c-In2O3, Ga–Mg complex (Ga_In–Mg_In), charge 0, spin 1/2, on the In site with 6 O at a mean 2.18 Å and the In site with 6 O at a mean 2.19 Å, about C1 symmetry, nucleus: O with 1 Ga at 2.15 Å, 1 Mg at 2.15 Å and 1 In at 2.33 Å, with the most spin by r²SCAN on HSE06 geometries (remark: a lower, rearranged state exists; in a test radical the isotropic part was over 25% off the all-electron value) => ¹⁷O Fermi contact term -87.2 MHz, ¹⁷O anisotropic hfi parameter (A∥ − a)/2 -102 MHz
near-interfacial O_i defect in an a-Al2O3/a-InGaZn4O7 stack, depth of 4.4 Å in amorphous Al2O3 from interface 1, 3 Al neighbor(s) in charge state +2, 4 Al neighbor(s) in charge state -2 by TASK (remark: one site in one model; the glass itself may hold the carrier; the defect moves or rebonds away from this site; the same calculation in HSE06 missed its lab check) => thermodynamic transition level ε(0/-2) relative to the valence band maximum of amorphous InGaZn4O7 0.45 eV
Ni3Al [Pm-3m], phosphorus trapped by the nickel vacancy, P with 8 Ni and 4 Al neighbors by DFT (r2SCAN) (remark: run without spin, though r2SCAN would give the crystal moments) => Bader charge on P -0.82 e, P Bader volume 14.5 Å³
tetragonal (P42/nmc) ZrO2 with Ce on 12.5% of the cation sites, clamped to the polar phase's (111) plane at +2% biaxial strain, in its own lowest orientation, one quasi-random Zr28Ce4O64 cell by HSE06 on r²SCAN+rVV10 geometries (remark: the same calculation in r2SCAN+rVV10 missed its lab check; the tetragonal cell is distorted, and is tetragonal only on average) => film energy relative to the polar orthorhombic phase (Pca2_1) film 2.4 meV per formula unit
reaction MoOCl4(g) + 4/7 (CH3)2NNH2(g) → Mo(s) + 4/7 HCN(g) + 4/7 CO(g) + 2/7 N2(g) + 3/14 O2(g) + 4 HCl(g) by optB88-vdW//rev-vdW-DF2 (remark: this method missed its lab check, putting depositions too far uphill) => E_elec(products) − E_elec(reactants) 3.96 eV, Gibbs free energy change at 200 °C for gaseous reactants and products each at 1 bar 0.73 eV, Gibbs free energy change at 300 °C for gaseous reactants and products each at 1 bar 0.16 eV, Gibbs free energy change at 400 °C for gaseous reactants and products each at 1 bar -0.41 eV
wurtzite ZnO [P63mc], Cu–vacancy complex (Cu_Zn–V_Zn), μ_tot(q = 0) = 3 μB, μ_tot(q = -1) = 2 μB by HISS (remark: such barriers missed their lab check, and real ones can be far lower) => Marcus barrier height for electron trapping at the defect with charge 0 0.36 eV, activation barrier for capture of a hole at charge -1, Marcus model 0.02 eV
diamond-cubic Ge [Fd-3m], N on Ge's site next to interstitial O, net spin 1 μB at charge 0 and 0 μB at charge -1 by DFT (r2SCAN) => mass-weighted atomic displacement between the relaxed 0 and -1 charge states 3.60 amu^½ Å, maximum atomic displacement between charge states 0 and -1 0.37 angstrom
polar orthorhombic (Pca21) HfO2 with Ba on 6.25% of the cation sites and compensating vacancies on 3.12% of the O sites, (111) layer, 0% biaxial strain, one quasi-random Hf30Ba2O62 structure, lowest polarization-inversion path found with no constraint on the path, 32 formula units by DFT (LDA) (remark: not checked against measurements) => barrier height for polarization switching 24.5 meV per formula unit
dissociation of adsorbed C2 into 2 C adatoms on Ir(100) by rev-vdW-DF2 (remark: this method missed its lab check) => activation barrier relative to the adsorbed reactant 1.16 eV
Ru(0001) with a quarter monolayer of atomic oxygen adsorbed at hcp hollows in a (2×2) arrangement, Ru atom (in C6H8Ru; bonded to 4 C, and to O and 3 Ru of the surface) of reacted (benzene)(1,3-cyclohexadiene)ruthenium (split into C6H8Ru (on O and Ru) and C6H6 (with no bond to the surface)), surface coverage 0.99 nm⁻² by r²SCAN on r²SCAN+rVV10 geometries (remark: other products may be lower) => ground-state Bader charge of Ru 0.50 e, Bader charge on Ru in the core-hole state, including the charge of the hole 0.18 e, increase in the adsorbate's Bader electron population with the core hole (an overestimate of the charge transfer) 1.04
α-GaN, F–Mn complex (F_N–Mn_Ga), charge +2, spin 2, about Cs symmetry, nucleus: Ga with 4 N at 1.94 to 1.98 Å, 3.14 Å from the atom with the most spin, mean of 2 alike by r²SCAN on HSE06 geometries (remark: the isotropic part lacks core polarization; in a test radical the isotropic part was over 25% off the all-electron value) => ⁶⁹Ga isotropic hyperfine coupling 18.9 MHz, axial hyperfine coupling constant b of ⁶⁹Ga (with A∥ = a + 2b) 1.28 MHz
rutile SnO2, substitutional Ag on the Sn site (Ag_Sn), charge 0, spin 1/2, about C2h symmetry, nucleus: Sn with 6 O at 2.02 to 2.07 Å, 3.21 Å from the atom with the most spin, mean of 2 alike by r²SCAN on HSE06 geometries (remark: the isotropic part lacks core polarization) => ¹¹⁹Sn isotropic hyperfine parameter 161 MHz, anisotropic part (A∥ − a)/2 of the ¹¹⁹Sn hyperfine interaction -3.70 MHz
Ru2Si [Pnma], isolated [001] nanowire with a diameter of 0.58 nm, made, modeled as a periodic Ru10Si5 cell of 15 atoms by DFT (r2SCAN) (remark: not checked against measurements; partly reconstructed from the ideal cut; magnetic here, unlike the bulk, perhaps spuriously) => energy ΔE above the bulk crystalline phase (T = 0 K) 1.460 eV/atom, effective surface energy γ_eff at 0 K (excess energy per nominal area) 2.60 J/m²
Pt(PF3)(ads) → Pt(ads) + PF3(ads) on PtSi(011) (b < a < c), Si termination, Si precoverage 10.1 nm⁻², cell cross-section 1.58 nm^2 by rev-vdW-DF2 (remark: this method puts whole depositions too far uphill; the surface itself rearranges) => ΔE of reaction with adsorbates at infinite separation 0.78 eV
mixed Br/F-terminated Si(100)-(2×1), made from the one-Br-per-dimer-atom surface by replacing 1.7 Br per nm² with F, 1.18 nm^2 surface supercell by r²SCAN+rVV10 (remark: this method missed its lab check on level shifts) => vacuum level shift relative to the unmodified surface, referenced to the electrostatic potential deep in the slab 0.14 eV
amorphous gallium-zinc oxide (1:2 Ga:Zn), O atom (bonded to 1 Ga and 2 Zn; 3.03 Å from the defect) at interstitial H (charge -1; as H on metal; nearest metals Ga at 1.6 Å, Ga at 2.4 Å, Zn at 3.0 Å, Zn at 3.2 Å and Zn at 3.3 Å) by LAK on r²SCAN geometries (remark: such values missed their lab check; a learned potential made the glass; usually not the lowest form at this charge; includes a lasting rearrangement of the glass) => C_Q(¹⁷O) 4.35 MHz
V_O defect in amorphous In-Ti oxide, In/Ti = 5/1 by HISS (remark: a learned potential made the glass; not checked against measurements) => SD over sites of the lowest one-hop vacancy diffusion barrier, charge state +2 0.40 eV
non-crystalline In–Ga–Zn oxide with [In]:[Ga]:[Zn] = 1:3:6, O atom (bonded to 1 Ga and 3 Zn; 3.00 Å from the defect) at an O vacancy holding one H (charge +1; as H on metal; the missing O was bonded to 1 Ga and 2 Zn; nearest metals Zn at 1.8 Å, Ga at 1.8 Å, Ga at 2.8 Å, Zn at 2.9 Å and Zn at 3.4 Å) by HSE06 on r²SCAN geometries (remark: such values missed their lab check; a learned potential made the glass; the sign means little, as η is near 1) => C_Q(¹⁷O) -3.27 MHz
antipolar orthorhombic (Pbca) HfO2 co-doped with 3.12 cat.% Mg and 6.25 cat.% Nb, 0 GPa, Hf29Nb2MgO64 quasirandom supercell, single configuration by r²SCAN+rVV10 => volume per cation 32.67 Å³
clean Si0.5Ge0.5(100)-p(2×2) surface with buckled dimers, one impact of a neutral 35 eV Ar atom, polar angle 0°, aim offset 0.1 Å from the middle of the largest open gap between the top atoms, incoming line 0.51 Å from Ge (2.9 Å below top) and 1.52 Å from Ge (4.3 Å below top), 0 K substrate, depths below the host's highest atom, negative above it by r²SCAN molecular dynamics (remark: one trajectory, not a mean) => kinetic energy carried by the projectile 1 fs into the trajectory 35.03 eV, kinetic energy carried by the projectile 6 fs into the trajectory 34.99 eV, kinetic energy carried by the projectile 11 fs into the trajectory 34.71 eV, kinetic energy carried by the projectile 16 fs into the trajectory 33.63 eV, kinetic energy carried by the projectile 21.2 fs into the trajectory 30.41 eV, kinetic energy carried by the projectile 26.8 fs into the trajectory 23.24 eV
WCl6(g) + 3/2 Si2H6(g) → W(s) + 3 SiCl2(g) + 9/2 H2(g) by RPBE//rev-vdW-DF2 (remark: this method missed its lab check, putting depositions too far uphill) => E_elec(products) − E_elec(reactants) 0.32 eV, Gibbs free energy change at 200 °C for gaseous reactants and products each at 1 bar -3.22 eV, Gibbs free energy change at 300 °C for gaseous reactants and products each at 1 bar -3.89 eV, Gibbs free energy change at 400 °C for gaseous reactants and products each at 1 bar -4.56 eV
cubic diamond (C), divacancy (V2) (V_C–V_C), μ_tot(q = +2) = 0 μB, μ_tot(q = +1) = 1 μB by hybrid DFT (HSE06) => double donor level (2+/+) above E_v 0.29 eV, double donor level (2+/+) below E_c 5.00 eV
solution-phase reaction CH3C(O)OOH + SiF3(Si(GeH3)3) → CH3COOH + SiF3(OSi(GeH3)3) (solvent: water), undissociated solutes at 1 mol L⁻¹ in pure water, no explicit solvent molecules by r²SCAN-D4/SMD//B3LYP-D4 (remark: checked against only a few measurements) => G(products) − G(reactants) at 25 °C -485.6 kJ/mol
bare WC(0001), ending in W, ordered monolayer of the thiol C10H5F17S (R-SH → RS* + ½ H2, R = 1H,1H,2H,2H-perfluorodecyl), 3.42 × 10¹⁴ molecules/cm², 1 per cell by BEEF-vdW on rev-vdW-DF2 geometries (remark: not checked against measurements) => energy change per molecule on reaction of the gas with the uncoated surface (negative if energy is released) -2.92 eV, substrate work function before coating 5.09 eV